Simulation summary

We ran PBEsol + dilute-defect thermodynamics with r²SCAN vibrations on the silicon self-interstitial in dihafnium silicide in I4/mcm (lowest-energy non-dumbbell interstitial found, in an open site) (remark: not checked against measurements) and found that its base-10 logarithm of the equilibrium number of defects per lattice site at 400 °C in the stoichiometric compound is -31.9, its base-10 logarithm of the equilibrium number of defects per lattice site at 400 °C in off-stoichiometric material with 0.2 at.% excess hafnium is -45.7 and its base-10 logarithm of the equilibrium number of defects per lattice site at 400 °C in off-stoichiometric material with 0.2 at.% excess silicon is -21.3.

We ran r²SCAN + dilute-defect thermodynamics with r²SCAN vibrations on a silicon-site vacancy in moly disilicide in I4/mmm (remark: this method missed its lab check on diffusion in compounds; may not be converged with the cell's size) and found that its base-10 logarithm of the equilibrium number of defects per lattice site at 400 °C in the stoichiometric compound is -17.0, its base-10 logarithm of the equilibrium number of defects per lattice site at 400 °C in off-stoichiometric material with 0.2 at.% excess molybdenum is -6.1 and its base-10 logarithm of the equilibrium number of defects per lattice site at 400 °C in off-stoichiometric material with 0.2 at.% excess silicon is -24.3.

When W_Si–Si_i complex in tungsten silicide in I4/mmm (lowest-energy structure identified) is calculated with r²SCAN + dilute-defect thermodynamics with r²SCAN vibrations (remark: not checked against measurements; may not be converged with the cell's size), the base-10 logarithm of the equilibrium number of defects per lattice site at 400 °C in the stoichiometric compound is -67.2, the base-10 logarithm of the equilibrium number of defects per lattice site at 400 °C in off-stoichiometric material with 0.2 at.% excess silicon is -79.5 and the base-10 logarithm of the equilibrium number of defects per lattice site at 400 °C in off-stoichiometric material with 0.2 at.% excess tungsten is -45.9.